First-principles data

r²SCAN-D4//ωB97X-D3(BJ) run on gaseous IrCl2(OH)⁻, doublet, anion of: dichloro(hydroxo)iridium finished: electronic energy of the quartet relative to the doublet = 0.31 eV
B2GP-PLYP-D3(BJ)//ωB97X-D3(BJ) run on gaseous RuO(OH)2⁺, doublet, cation of: dihydroxooxoruthenium (remark: spin-contaminated) finished: electronic energy of the quartet relative to the doublet = 0.03 eV
ωB97M-V//ωB97X-D3(BJ) run on gaseous WF4⁻, doublet, anion of: tungsten tetrafluoride finished: electronic energy of the quartet relative to the doublet = 0.22 eV
B2GP-PLYP-D3(BJ)//ωB97X-D3(BJ) run on gaseous TiMeF⁻, doublet, anion of: fluoro(methyl)titanium (remark: spin-contaminated) finished: electronic energy of the quartet relative to the doublet = 0.23 eV
PBE0-D3(BJ)//ωB97X-D3(BJ) run on gaseous Zr(NEt2), name: (diethylamido)zirconium (remark: a ground state's spin is unsure) finished: electronic energy of the quartet relative to the doublet = -0.06 eV
PBE0-D3(BJ)//ωB97X-D3(BJ) run on gaseous FeCl(CO)3, name: tricarbonylchloroiron (remark: a ground state's spin is unsure) finished: electronic energy of the quartet relative to the doublet = 0.00 eV
r²SCAN-D4//ωB97X-D3(BJ) run on gaseous Ru(CO)(PH3)⁺, doublet, cation of: carbonyl(phosphine)ruthenium finished: electronic energy of the quartet relative to the doublet = 0.48 eV
ωB97M-V//ωB97X-D3(BJ) run on gaseous RhCl2(NH2)⁺, doublet, cation of: amidodichlororhodium finished: electronic energy of the quartet relative to the doublet = 0.34 eV
ωB97M-V//ωB97X-D3(BJ) run on gaseous Ta(NH2)2, name: diamidotantalum finished: electronic energy of the quartet relative to the doublet = 0.37 eV
B2GP-PLYP-D3(BJ)//ωB97X-D3(BJ) run on gaseous FeI(CO)3, name: tricarbonyliodoiron (remark: a ground state's spin is unsure) finished: electronic energy of the quartet relative to the doublet = 0.54 eV
r²SCAN-D4//ωB97X-D3(BJ) run on gaseous HfCpBr⁻, doublet, anion of: bromo(cyclopentadienyl)hafnium finished: electronic energy of the quartet relative to the doublet = 0.07 eV
B2GP-PLYP-D3(BJ)//ωB97X-D3(BJ) run on gaseous IrF2(NH2)⁺, doublet, cation of: amidodifluoroiridium (remark: spin-contaminated) finished: electronic energy of the quartet relative to the doublet = 0.65 eV
PBE0-D3(BJ)//ωB97X-D3(BJ) run on gaseous NiCl(NH2)⁺, doublet, cation of: amidochloronickel (remark: a ground state's spin is unsure) finished: electronic energy of the quartet relative to the doublet = -0.02 eV
r²SCAN-D4//ωB97X-D3(BJ) run on gaseous CoCp2, name: bis(cyclopentadienyl)cobalt (remark: a ground state's spin is unsure) finished: electronic energy of the quartet relative to the doublet = 0.57 eV
r²SCAN-D4//ωB97X-D3(BJ) run on gaseous TaMe3⁻, doublet, anion of: trimethyltantalum (remark: a ground state's spin is unsure) finished: electronic energy of the quartet relative to the doublet = -0.03 eV
PBE0-D3(BJ)//ωB97X-D3(BJ) run on gaseous IrOI⁺, doublet, cation of: iodooxoiridium (remark: a ground state's spin is unsure) finished: electronic energy of the quartet relative to the doublet = 0.09 eV
B2GP-PLYP-D3(BJ)//ωB97X-D3(BJ) run on gaseous RhBr4, name: rhodium tetrabromide finished: electronic energy of the quartet relative to the doublet = 0.97 eV
PBE0-D3(BJ)//ωB97X-D3(BJ) run on gaseous Cr(CO)4⁻, doublet, anion of: tetracarbonylchromium finished: electronic energy of the quartet relative to the doublet = 0.26 eV
B2GP-PLYP-D3(BJ)//ωB97X-D3(BJ) run on gaseous PtOBr2⁺, doublet, cation of: dibromooxoplatinum finished: electronic energy of the quartet relative to the doublet = 0.61 eV
B2GP-PLYP-D3(BJ)//ωB97X-D3(BJ) run on gaseous OsS2⁻, doublet, anion of: osmium disulfide finished: electronic energy of the quartet relative to the doublet = 0.45 eV
ωB97M-V//ωB97X-D3(BJ) run on gaseous OsCl4⁺, doublet, cation of: osmium tetrachloride finished: electronic energy of the quartet relative to the doublet = 0.23 eV
PBE0-D3(BJ)//ωB97X-D3(BJ) run on gaseous RuO2I2⁻, doublet, anion of: diiododioxoruthenium finished: electronic energy of the quartet relative to the doublet = 0.19 eV
ωB97M-V//ωB97X-D3(BJ) run on gaseous ReO(OH)⁻, doublet, anion of: hydroxooxorhenium finished: electronic energy of the quartet relative to the doublet = 0.46 eV
ωB97M-V//ωB97X-D3(BJ) run on gaseous WCp(CO)(NO)⁺, doublet, cation of: carbonyl(cyclopentadienyl)(nitrosyl)tungsten finished: electronic energy of the quartet relative to the doublet = 0.26 eV
r²SCAN-D4//ωB97X-D3(BJ) run on gaseous MoCpMe(CO)⁻, doublet, anion of: carbonyl(cyclopentadienyl)(methyl)molybdenum finished: electronic energy of the quartet relative to the doublet = 0.41 eV
B2GP-PLYP-D3(BJ)//ωB97X-D3(BJ) run on gaseous RuF3(OH)⁺, doublet, cation of: trifluoro(hydroxo)ruthenium finished: electronic energy of the quartet relative to the doublet = 0.33 eV
PBE0-D3(BJ)//ωB97X-D3(BJ) run on gaseous Fe(CO)3(CNMe)⁺, doublet, cation of: tricarbonyl(methyl isocyanide)iron (remark: a ground state's spin is unsure) finished: electronic energy of the quartet relative to the doublet = 0.16 eV
PBE0-D3(BJ)//ωB97X-D3(BJ) run on gaseous FeCp(SiH3)(CO)⁺, doublet, rearranged, cation of: carbonyl(cyclopentadienyl)(silyl)iron (remark: a ground state's spin is unsure) finished: electronic energy of the quartet relative to the doublet = 0.15 eV
PBE0-D3(BJ)//ωB97X-D3(BJ) run on gaseous RuOI2⁺, doublet, cation of: diiodooxoruthenium finished: electronic energy of the quartet relative to the doublet = 0.20 eV
PBE0-D3(BJ)//ωB97X-D3(BJ) run on gaseous W(O)Me2⁻, doublet, anion of: dimethyloxotungsten finished: electronic energy of the quartet relative to the doublet = 0.34 eV
r²SCAN-D4//ωB97X-D3(BJ) run on gaseous Co(NO)⁺, doublet, cation of: nitrosylcobalt finished: electronic energy of the quartet relative to the doublet = 0.48 eV
B2GP-PLYP-D3(BJ)//ωB97X-D3(BJ) run on gaseous BiI⁻, doublet, anion of: bismuth monoiodide (remark: a ground state's spin is unsure) finished: electronic energy of the quartet relative to the doublet = 0.12 eV